Calculated properties

## MnF3 (Fm-3m)
r2SCAN+U results
calculated band gap: 0.27 eV

## Si(OH)4 (I-4)
r2SCAN+rVV10 results
calculated band gap: 6.18 eV

## YBS3 (Pna2_1)
hybrid DFT (HSE06) results
calculated band gap: 3.30 eV

## TiNiH (Pmma)
DFT (r2SCAN) results
calculated band gap: 0.00 eV

## GaSBr (P3m1)
r2SCAN+rVV10 results
calculated band gap: 1.88 eV

## KBS2 (R-3c)
r2SCAN+rVV10 results
calculated band gap: 3.00 eV

## SbSI (Pnma)
HSE06+D3 results
calculated band gap: 2.19 eV
experiment: optical gap = 1.95 eV (paraelectric, 300 K, optical absorption edge)

## TlCaAgTe2 (I-4m2)
r2SCAN+rVV10 results
calculated band gap: 1.49 eV